1. sapphire (aluminum(III) oxide), oxygen–oxygen complex (O_i–O_i), charge +1, spin 1/2, about C1 symmetry, nucleus: O with 1 O at 1.39 Å and 2 Al at 1.79 to 1.84 Å, part of the defect, 3.36 Å from the atom with the most spin: HSE06 principal ¹⁷O hyperfine value (smallest in size) 1.05 MHz, principal ¹⁷O hyperfine value (middle in size) 3.42 MHz, principal ¹⁷O hyperfine value (largest in size) -5.95 MHz, core-polarization part of the isotropic ¹⁷O hyperfine coupling 0.91 MHz
2. gaseous Si(SiCl3)⁻, triplet, anion of: (trichlorosilyl)silicon: ωB97X-D3(BJ) zero-point energy 0.164 eV, lowest harmonic wavenumber 112 cm-1, highest harmonic wavenumber 546 cm-1
3. gaseous InCl(NMe2), name: chloro(dimethylamido)indium: ωB97X-D3(BJ) Hirshfeld charge on the In atom 0.26 e, Hirshfeld charge on the Cl atom -0.38 e, Hirshfeld charge on the dimethylamido ligand 0.13 e, Hirshfeld spin population on the In atom 0.01, Hirshfeld spin population on the Cl atom 0.00, Hirshfeld spin population on the dimethylamido ligand 0.99
4. non-crystalline In-Zn oxide of metal composition In:Zn = 5:1, O atom (bonded to 1 In and 2 Zn; 2.65 Å from the defect) at interstitial H (charge -1; as a hydroxyl; nearest metals Zn at 2.4 Å, Zn at 2.5 Å, In at 2.7 Å, In at 2.7 Å and In at 3.5 Å): LAK on r2SCAN geometries (remark: such values missed their lab check; a learned potential made the glass; it may ionize in a larger cell; metals trap two of the electrons, and in HSE06 such forms are almost never as stable as charge +1; includes a lasting rearrangement of the glass) quadrupole coupling C_Q of ¹⁷O 4.33 MHz
5. OH-terminated amorphous TiO2 (4.1 OH nm⁻²), reaction [C4H9O3P]H* + MoCl5 → [C4H9O3P]MoCl4* + HCl at a full inhibitor layer of butylphosphonic acid (bound by BuPO3H2 + OH* → PC4H10O3* + H2O; 3.4 per nm²), lateral cell area 1.46 nm², under 10 Pa of gas: transition-state theory on rev-vdW-DF2//r2SCAN+rVV10 (remark: not checked against measurements; from a constrained structure, not a true saddle; one patch of a glass that a learned potential made; the products lie above the transition state; with estimated vibrations) Arrhenius activation energy of the reaction from the adsorbed state (400 °C) 0.47 eV, log10 of the rate constant of the reaction from the adsorbed state in s⁻¹ (400 °C) 7.7, log10 of the reaction probability per collision (400 °C) -5.1
6. RuSi [Pm-3m], randomly placed interstitial O atoms, 6.1 per 100 lattice sites: LDA on PBEsol geometries density of states at the Fermi level 0.22 states/(eV atom)
7. bare Mo(110), reaction [C6H5N]H* + AlEt3 → [C6H5N]AlEt2* + C2H6 (AlEt3 = triethylaluminium) at a full inhibitor layer of aniline (bound by aniline → C6H6N* + ½ H2; 2.6 per nm²), 1.54 nm² cell: optB88-vdW//r2SCAN+rVV10 (remark: not checked against measurements) transition-state energy (relative to the separated reactants) 0.05 eV, activation barrier (from the adsorbed state) 1.20 eV, reaction energy (from the separated reactants to the adsorbed products) -1.53 eV, reaction energy (from the separated reactants to the separated products) -1.19 eV
8. amorphous SiO2 surface with a coverage of 4.1 OH/nm², etch step (*O)2SiCl2 + HCl(g) → (*O)SiCl3 + *OH (HCl breaking the Si-O back bond; once the site has reacted with 1 HCl), fourfold-coordinated Si, initially 1.60/1.61 Å from its O neighbors and 2.03/2.04 Å from its Cl neighbors, 1.61 Å bond dissociates, 1.45 nm² simulation cell: transition-state theory on rev-vdW-DF2//r2SCAN+rVV10 (remark: r2SCAN+rVV10 missed its lab check on barriers; one patch of a glass that a learned potential made; one site of one small amorphous model; the surface is metastable, as it has a lower form) log10 of the rate of crossing the barrier in s⁻¹ (from the gas at 1 Torr, per free site, 25 °C) -13.5, log10 of the rate of crossing the barrier in s⁻¹ (from the gas at 1 Torr, per free site, 250 °C) -6.8, log10 of the rate of crossing the barrier in s⁻¹ (from the gas at 1 Torr, per free site, 600 °C) -3.2, log10 of the rate constant of crossing the barrier in s⁻¹ (from the adsorbed state, 25 °C) -9.9, log10 of the rate constant of crossing the barrier in s⁻¹ (from the adsorbed state, 250 °C) -0.7, log10 of the rate constant of crossing the barrier in s⁻¹ (from the adsorbed state, 600 °C) 4.2
9. wurtzite GaN with Zn on 4.17% of the cation sites and Ge on 4.17% of the cation sites, stress-free, one quasi-random Ga44Zn2Ge2N48 cell, single domain: r2SCAN (remark: not checked against measurements) elastic constant C11 357 GPa, elastic constant C12 131 GPa, elastic constant C13 94 GPa, elastic constant C33 394 GPa, elastic constant C44 96 GPa
10. Zn–C2H5 bond cleavage in adsorbed Zn(C2H5) to give adsorbed fragments on Ru(0001): harmonic transition-state theory on optB88-vdW//rev-vdW-DF2 (remark: the same calculation in rev-vdW-DF2 missed its lab check on barriers) log10 of the forward rate constant in s⁻¹ (200 °C) 8.1, log10 of the forward rate constant in s⁻¹ (300 °C) 8.8, log10 of the forward rate constant in s⁻¹ (400 °C) 9.3, log10 of the backward rate constant in s⁻¹ (300 °C, per site at unit coverages) 7.1
11. short-circuited WSi2(001)/Hf0.5Zr0.5O2(001)/WSi2(001) capacitor with a ferroelectric Pca2_1 film and Si-terminated electrodes, 8 cation planes thick, ordered alloy, tetragonal WSi2 strained to fit the film, abrupt single-domain model, polarization counted from cubic fluorite: PBEsol on r2SCAN+rVV10 geometries (remark: the same calculation in r2SCAN+rVV10 missed its lab check; includes any change in the interface's bonding) change in the electron barrier on polarization switching (pointing away from the electrode minus toward it) -0.55 eV
12. the aqueous equilibrium [Co(H2O)6]²⁺ + C4H2O4²⁻ ⇌ [Co(C4H2O4)(H2O)5] + H2O, ligand, in any protonation state: maleate: ωB97M-V/C-PCM//B3LYP-D4 with no outer waters (remark: the same calculation in ωB97M-V/SMD missed its lab check) log10 of the binding constant at 25 °C 18.7
13. CuAl2 (copper dialuminide) [I4/mcm], tin diffusing by the vacancy mechanism, substituting for Al, as a complex with a vacant Al site: optB86b-vdW on r2SCAN geometries (remark: not checked against measurements) solute-vacancy binding energy (positive if they attract) 0.27 eV
14. coincidence interface of Si-terminated NiSi2(111) with Ti-terminated TiN(111), periodic interface cell with 7:12 surface cells, 10.9° between the lattices, TiN strain -2.8% × -2.8%: r2SCAN (remark: this method missed its lab check; an idealized interface) work of adhesion 3.46 J/m², work of separation (each face keeping its interfacial atoms) 3.46 J/m²
15. monoclinic ZrO2 [P21/c], Fe on Zr's site, charge +1, spin 5/2, about C1 symmetry, nucleus: O with 1 Fe at 1.96 Å and 3 Zr at 2.19 to 2.56 Å, 1.96 Å from the atom with the most spin: HSE06 principal ¹⁷O hyperfine value (smallest in size) -0.72 MHz, principal ¹⁷O hyperfine value (middle in size) -5.49 MHz, principal ¹⁷O hyperfine value (largest in size) -6.31 MHz, core-polarization part of the isotropic ¹⁷O hyperfine coupling 0.62 MHz
16. a shorted capacitor of tetragonal (P4mm) PbZr0.5Ti0.5O3 (001) between RuO2-ended SrRuO3(001) electrodes, 17 cation planes thick, ending in PbO, ordered alloy, cubic perovskite SrRuO3 strained to fit the film, abrupt single-domain model: TASK on r2SCAN+rVV10 geometries (remark: the same calculation in HSE06 missed its lab check; sensitive to spin) electron barrier (interface that the polarization points away from) 2.30 eV, electron barrier (interface that the polarization points toward) 0.95 eV, hole barrier (interface that the polarization points away from) 1.13 eV, hole barrier (interface that the polarization points toward) 2.48 eV
17. zinc-blende carborundum, silicon self-interstitial (Si_i), lowest-energy configuration for each charge state: DD-r2SCAN (remark: not checked against measurements) relaxation volume (charge +3, Fermi level at the valence band top) 8.7 Å³, relaxation volume (charge +3, Fermi level at the conduction band bottom) 7.8 Å³, slope of the formation energy with tensile biaxial strain in the (001) plane (charge +3, Fermi level at the valence band top) -172 meV/%, slope of the formation energy with tensile strain under uniaxial stress along [110] (charge +3, Fermi level at the valence band top, minimum over orientations) -96 meV/%, slope of the formation energy with tensile strain under uniaxial stress along [110] (charge +3, Fermi level at the valence band top, maximum over orientations) -87 meV/%
18. capture of a free electron by vapor-phase Zn(SH)2 with dissociation to Zn(SH)⁻ + SH: B2GP-PLYP-D3(BJ)//ωB97X-D3(BJ) (remark: not checked against measurements) thermochemical threshold energy at 0 K 1.81 eV
19. the reaction SiH3SiH2* → SiH3* + SiH2* on Si-terminated C49-TiSi2(021) (axes a < c < b): harmonic transition-state theory on rev-vdW-DF2 (remark: this method missed its lab check on barriers) log10 of the forward rate constant in s⁻¹ (200 °C) 8.5, log10 of the forward rate constant in s⁻¹ (300 °C) 9.3, log10 of the forward rate constant in s⁻¹ (400 °C) 9.8, log10 of the backward rate constant in s⁻¹ (300 °C, per site at unit coverages) 5.1
20. InGaZnO4 (indium gallium zinc oxide) [P2/m], gallium vacancy (VGa), ordered cation arrangement, net magnetization 0 μB (q = -1), 1 μB (q = -2), local-minimum rather than ground-state structure for q = -1: HISS (remark: one charge is never the lowest (negative U); the same atoms are lower as another defect; a lower electronic state was found; one charge would lose its carrier to a band; such values missed their lab check) relaxation energy (charge -1, from the geometry of charge -2) 0.78 eV, Huang Rhys factor (charge -1, from the geometry of charge -2) 23, effective phonon energy (charge -1, along the -1/-2 configuration coordinate) 26 meV, relaxation energy (charge -2, from the geometry of charge -1) 0.97 eV, Huang Rhys factor (charge -2, from the geometry of charge -1) 28, effective phonon energy (charge -2, along the -1/-2 configuration coordinate) 29 meV
21. H interstitial in amorphous In-Ga-Zn-O (In:Ga:Zn = 1:3:6), averaged across sites: HSE06 (relaxed in HSE06) (remark: a learned potential made the glass; probably too shallow; leaves out levels buried in the valence band, so may be too shallow) filled Kohn-Sham level of H relative to the conduction band minimum (charge -1) -2.18 eV
22. an isolated pair of neutral H and Pt atoms, lowest electronic state found, classical scattering by the repulsive part of the potential, H striking Pt at rest, by laboratory energy: scalar-relativistic r2SCAN (remark: not checked against measurements) nuclear stopping cross section (at 101 eV) 1.20 eV Å², nuclear stopping cross section (at 302 eV) 1.83 eV Å², nuclear stopping cross section (at 1005 eV) 2.39 eV Å², nuclear stopping cross section (at 3016 eV) 2.65 eV Å²
23. O vacancy decorated with 2 F atoms near the amorphous HfO2/amorphous SiO2 interface, in the amorphous HfO2, 1.2 Å away from interface 1: r2SCAN (remark: one site in one model; includes a wider rearrangement of the stack; not checked against measurements) binding energy (positive if bound) relative to 2 separate atoms of interstitial F 4.7 Å into the amorphous HfO2 (Fermi level at the CBM of amorphous HfO2) -0.25 eV
24. C in place of Si at the CoSi(001) (B20) / TiN(111) (Ti-terminated) coincidence interface, solute on the most open Si site, one per 1.15 nm², 6:15 cell match, 0° rotation, TiN strain 1.5% and -2.4%: r2SCAN (remark: not checked against measurements; an idealized interface, with no sites tried inside the TiN; may not be fully relaxed; the host has moments that may be an artifact; the interface was relaxed in a higher electronic state; the solute relaxes over 1 Å off that site) segregation energy from a substitutional site in bulk CoSi (negative if bound) -1.62 eV